{"compound": "SnC", "space_group": "P63mc", "method": "DFT-r2SCAN", "cell parameter a [Å]": 3.569, "length of lattice vector c [Å]": 11.67}
{"compound": "wurtzite GaSb", "method": "DFT-PBEsol", "cell parameter a [Å]": 4.308, "length of lattice vector c [Å]": 7.095, "ρ [g/cm³]": 5.577, "mean NN distance [Å]": 2.643, "separation of the closest pair of atoms [Å]": 2.643, "observed": "GaSb (F-43m): density 5.6 g/cm³"}
{"compound": "GeSiO4", "space_group": "Cmmm, No. 65", "system": "Sb-on-Si substitution, 1 out of 4", "method": "DFT-PBE", "cell parameter a [Å]": 6.347, "lattice parameter b [Å]": 6.327, "length of lattice vector c [Å]": 2.883, "doped-site bond distance d_avg, averaged over the 6 nearest neighbours [Å]": 2.051, "atomic volume change ΔΩ/Ω0 [%]": 8.828}
{"compound": "MgTe", "space_group": "F-43m", "method": "DFT-PBE", "cell parameter a [Å]": 6.507, "ρ [g/cm³]": 3.662, "mean NN distance [Å]": 2.818, "average distance between Te and its 4 nearest neighbours [Å]": 2.818, "observed": "a = 6.42 Å (zincblende); MgTe (phase not stated): density 3.86 g/cm³ (hexagonal)"}
{"compound": "NbMoN2", "space_group": "P-6m2, No. 187", "method": "DFT-PBEsol", "cell parameter a [Å]": 2.933, "length of lattice vector c [Å]": 5.445, "ρ [g/cm³]": 8.880, "mean NN distance [Å]": 2.165, "separation of the closest pair of atoms [Å]": 2.157}
{"compound": "LiAg3I4", "space_group": "P-43m", "system": "Zn substituting for Li, 1 in 4", "method": "DFT-PBEsol", "cell parameter a [Å]": 6.440, "doped-site bond distance d_avg, averaged over the 4 nearest neighbours [Å]": 2.828, "atomic volume change ΔΩ/Ω0 [%]": 0.945}
{"compound": "willemite-II Si3N4", "space_group": "I-43d, No. 220", "system": "S-on-N substitution, 1 out of 16", "method": "DFT-PBE", "cell parameter a [Å]": 6.590, "doped-site bond distance d_avg, averaged over the 3 nearest neighbours [Å]": 2.153, "atomic volume change ΔΩ/Ω0 [%]": 4.774}
{"compound": "Ga4TeSe2S", "space_group": "P3m1", "system": "Sn substituting for Ga (site 3 of 4), 1 in 16", "method": "PBE+D3(BJ)", "cell parameter a [Å]": 3.841, "length of lattice vector c [Å]": 15.86, "doped-site bond distance d_avg, averaged over the 4 nearest neighbours [Å]": 2.758, "atomic volume change ΔΩ/Ω0 [%]": 0.889}
{"compound": "Ir2CoAl", "space_group": "P-3m1, No. 164", "method": "DFT-PBE", "cell parameter a [Å]": 2.761, "length of lattice vector c [Å]": 8.258}
{"compound": "HgCd2S2Se", "space_group": "P3m1, No. 156", "system": "Mn-on-Cd substitution (next to 4 S), 1 out of 8", "method": "DFT-PBE", "cell parameter a [Å]": 4.251, "length of lattice vector c [Å]": 10.42, "doped-site bond distance d_avg, averaged over the 4 nearest neighbours [Å]": 2.447, "atomic volume change ΔΩ/Ω0 [%]": -1.633}
{"compound": "Y2CoAgBi2", "space_group": "R3m, No. 160", "method": "DFT-PBEsol", "cell parameter a [Å]": 4.645, "length of lattice vector c [Å]": 22.68, "ρ [g/cm³]": 8.964, "mean NN distance [Å]": 2.739, "separation of the closest pair of atoms [Å]": 2.588}
{"compound": "Ti2NbAl9", "space_group": "C2/m", "system": "Mn substituting for Ti, 1 in 6", "method": "DFT-PBEsol", "cell parameter a [Å]": 9.319, "lattice parameter b [Å]": 3.808, "length of lattice vector c [Å]": 11.43, "doped-site bond distance d_avg, averaged over the 12 nearest neighbours [Å]": 2.774, "atomic volume change ΔΩ/Ω0 [%]": -1.111}
{"compound": "Li2FCl", "space_group": "P3m1, No. 156", "method": "DFT-PBE", "cell parameter a [Å]": 3.555, "length of lattice vector c [Å]": 5.682, "ρ [g/cm³]": 1.825, "mean NN distance [Å]": 2.010, "separation of the closest pair of atoms [Å]": 1.832}
{"compound": "Ta4N5", "space_group": "I4/m, No. 87", "system": "O-on-N substitution (5-fold site), 1 out of 20", "method": "DFT-PBEsol", "cell parameter a [Å]": 6.824, "length of lattice vector c [Å]": 4.264, "doped-site bond distance d_avg, averaged over the 5 nearest neighbours [Å]": 2.240, "atomic volume change ΔΩ/Ω0 [%]": 0.196}
{"compound": "ScSbSeTe2", "space_group": "R3m, No. 160", "method": "PBE+D3(BJ)", "cell parameter a [Å]": 4.056, "length of lattice vector c [Å]": 29.20, "ρ [g/cm³]": 5.996, "mean NN distance [Å]": 2.861, "average layer spacing d_avg [Å]": 9.735}
{"compound": "Ga4AlP5", "space_group": "Imm2, No. 44", "method": "DFT-PBE", "cell parameter a [Å]": 3.895, "lattice parameter b [Å]": 19.47, "length of lattice vector c [Å]": 5.505}